Calculated properties

r²SCAN-D4//ωB97X-D3(BJ) predicts that the gas-phase reaction MoOCl4 + Si(OH)2(OSiH3)2 → MoO(OSi(OH)(OSiH3)2)Cl3 + HCl (second reactant: a molecular model of a geminal silanol; surface modeled: silica) (remark: not checked against measurements; the new group bends back onto the metal, which a surface may not allow) has a H(products) − H(reactants) at 298 K of -29.8 kJ/mol.
PBE0-D3(BJ) gives the gas-phase reaction cyclo[CH(CH3)CH2CH2CH2CH2] → cyclo[CH(CH3)CH2CH2CHCH] + H2 (remark: not checked against measurements) a 298 K enthalpy of reaction of 127.5 kJ/mol and a molar reaction entropy at 298 K, 1 bar of 123 J/(mol K).
PW6B95-D3(BJ)//ωB97X-D3(BJ) predicts that the gas-phase proton-transfer reaction TiBr₄ + H₂O₂ → Ti(OOH)Br₃ + HBr (remark: the same calculation in ωB97M-V missed its lab check on transition metals' reaction enthalpies) has a H(products) − H(reactants) at 298 K of -4.1 kJ/mol.
r²SCAN+rVV10//PBE0-D3(BJ) gives the gas-phase reaction Cu(P(CH3)3)Cp → CuCp + P(CH3)3 (remark: not checked against measurements) a 298 K enthalpy of reaction of 257.9 kJ/mol.
PBE0-D3(BJ) gives the gas-phase reaction Bi(NiPr2)3 → BiH(NiPr2)2 + iPrN=CMe2 (remark: not checked against measurements) a molar enthalpy of reaction, Δ_rH_m, at 298 K of 56.0 kJ/mol and a ΔS of reaction at T = 298 K and p = 1 bar of 228 J/(mol K).
CCSD(T)//PBE0-D3(BJ) predicts that the gas-phase reaction Mn(MeCp)(CO)3 + H2O → Mn(OH)(CO)3 + MeCpH (remark: not checked against measurements; a large T1 diagnostic) has a molar enthalpy of reaction, Δ_rH_m, at 298 K of 222.9 kJ/mol.
ωB97M-V//PBE0-D3(BJ) gives the gas-phase reaction TiBr4 + HF → TiFBr3 + HBr (remark: not checked against measurements) a molar enthalpy of reaction, Δ_rH_m, at 298 K of -28.4 kJ/mol, a Gibbs energy change on reaction at 298 K and 1 bar of -34 kJ/mol, a Gibbs energy change on reaction at 500 K and 1 bar of -39 kJ/mol and a Gibbs energy change on reaction at 700 K and 1 bar of -44 kJ/mol.
PBE0-D3(BJ) predicts that the gas-phase reaction Ta(NEt2)5 + HF → TaF(NEt2)4 + HNEt2 (remark: not checked against measurements) has a molar enthalpy of reaction, Δ_rH_m, at 298 K of -119.2 kJ/mol and a ΔS of reaction at T = 298 K and p = 1 bar of 69 J/(mol K).
CCSD(T)//PBE0-D3(BJ) predicts that the gas-phase reaction NbH(OEt)4 → Nb(OEt)3 + EtOH (remark: not checked against measurements) has a molar enthalpy of reaction, Δ_rH_m, at 298 K of 207.6 kJ/mol.
PW6B95-D3(BJ)//ωB97X-D3(BJ) gives the gas-phase proton-transfer reaction SiH₂Cl₂ + (CH₃)₂NNH₂ → SiHCl₂NHN(CH₃)₂ + H₂ a H(products) − H(reactants) at 298 K of -66.9 kJ/mol.
PW6B95-D3(BJ)//ωB97X-D3(BJ) predicts that the gas-phase reaction CH3C(O)OH + SiH(OSiH3)3 → H2 + Si(OSiH3)3(OC(O)(CH3)) (second reactant: a molecular model of a hydride; surface modeled: silica) (remark: not checked against measurements) has a H(products) − H(reactants) at 298 K of -107.9 kJ/mol.
r²SCAN-D4//ωB97X-D3(BJ) predicts that the gas-phase oxidative addition Rh(C2H4)Cp + CH4 → RhH(C2H4)(CH3)Cp (remark: the same calculation in ωB97M-V missed its lab check on transition metals' reaction enthalpies) has a H(products) − H(reactants) at 298 K of -49.3 kJ/mol.
r²SCAN-D4//ωB97X-D3(BJ) predicts that the abstraction Al(CH₃)₂Cl(g) + H(g) → Al(CH₂)(CH₃)Cl(g) + H₂(g) has a H(products) − H(reactants) at 298 K of -31.8 kJ/mol.
PBE0-D3(BJ)//ωB97X-D3(BJ) gives the gas-phase reaction MoO2Br2 + SiH3NHSiH3 → MoO2(N(SiH3)2)Br + HBr (second reactant: a molecular model of an imide bridge; surface modeled: silicon nitride) (remark: not checked against measurements) a H(products) − H(reactants) at 298 K of 30.3 kJ/mol.
ωB97M-V//ωB97X-D3(BJ) predicts that the gas-phase reaction MoO2Br2 + SiH3NHSiH3 → MoO(N(SiH3)2)(OH)Br2 (second reactant: a molecular model of an imide bridge; surface modeled: silicon nitride) (remark: not checked against measurements) has a H(products) − H(reactants) at 298 K of 9.4 kJ/mol, a Gibbs free energy of reaction at 100 °C and 1 bar of 77.2 kJ/mol, a Gibbs free energy of reaction at 200 °C and 1 bar of 95.5 kJ/mol, a Gibbs free energy of reaction at 300 °C and 1 bar of 113.4 kJ/mol and a Gibbs free energy of reaction at 400 °C and 1 bar of 131.1 kJ/mol.
CCSD(T)//ωB97X-D3(BJ) predicts that the gas-phase proton-transfer reaction TaI₅ + HCl → TaClI₄ + HI (remark: the same calculation in ωB97M-V missed its lab check on transition metals' reaction enthalpies) has a H(products) − H(reactants) at 298 K of -8.8 kJ/mol.